| Crystal | Symmetry | System | Functional | Remark | Result |
|---|---|---|---|---|---|
| the Al adatom on Al-terminated I4/mmm Al4Ca(101) | - | ideal cut, lowest-energy termination | RPBE + transition-state theory with r²SCAN vibrations | the same calculation in r2SCAN missed its lab check on pure metals' adatoms; this ideal face wouldn't be stable in equilibrium | log10 of the defect's own diffusion coefficient in cm²/s at 300 °C (across [010]) -8.4 |
| monoclinic HfZrO4 | Pc, #7 | oxygen divacancy (V_O–V_O), an ordered alloy, in its lowest form at each charge | HSE | not checked against measurements | change in formation energy at a hydrostatic volume change of -1.5% (charge 0) -86 meV; change in formation energy at a hydrostatic volume change of +1.5% (charge 0) 71 meV; change in formation energy at -2% biaxial strain in the (001) plane (charge 0) -94 meV; change in formation energy at +2% biaxial strain in the (001) plane (charge 0) 2 meV; change in formation energy at -1% strain under uniaxial stress along [100] (charge 0) -17 meV; change in formation energy at +1% strain under uniaxial stress along [100] (charge 0) 10 meV |